Compound, Symmetry, System, Functional, Remark, Result
Mn2Co2SiGe, P-6m2, 1 + 1 superlattice, MACE-MPA-0 (machine-learned potential), -, shear modulus (VRH average) 70.76 GPa; VRH-averaged elastic modulus E 182.5 GPa; maximum zone-centre phonon frequency ω_max of the modelled cell 356.3 1/cm; isotropic Poisson ratio (VRH) 0.290; longitudinal wave velocity of the polycrystalline aggregate 5.608 km/s; S-wave velocity of the polycrystalline material 3.051 km/s
CsScTe2, R-3m, -, PET-OMat-S+D3(BJ) (machine-learned potential), -, shear modulus (VRH average) 19.19 GPa; VRH-averaged elastic modulus E 48.00 GPa; elastic stiffness constant C11 54.76 GPa; elastic stiffness constant C12 15.12 GPa; elastic stiffness constant C13 21.34 GPa; elastic stiffness constant C33 66.03 GPa
Hg2SeS, P-4m2, 3 + 3 superlattice, DFT-PBEsol, -, shear modulus (VRH average) 14.86 GPa; VRH-averaged elastic modulus E 40.92 GPa; isotropic Poisson ratio (VRH) 0.377; longitudinal wave velocity of the polycrystalline aggregate 3.105 km/s; S-wave velocity of the polycrystalline material 1.379 km/s; Debye temperature from elastic constants 154.0 K
Ta3Ti3WIr5, Cmm2, "(1,1) superlattice", SevenNet-0 (machine-learned potential), doubtful: it relaxed to a cell whose proportions differ from the given one's by over 8%, shear modulus (VRH average) 38.92 GPa; VRH-averaged elastic modulus E 110.2 GPa; maximum zone-centre phonon frequency ω_max of the modelled cell 195.4 1/cm; isotropic Poisson ratio (VRH) 0.415; longitudinal wave velocity of the polycrystalline aggregate 4.113 km/s; S-wave velocity of the polycrystalline material 1.564 km/s